Computed values

crystal  space group  method  remark  bulk ballistic conductance per area at 300 K (along [001]) [×10¹⁵ S/m²]
niobium (Nb)  Im-3m  PBEsol + non-self-consistent spin-orbit coupling on rescaled r2SCAN geometries  not checked against measurements  1.97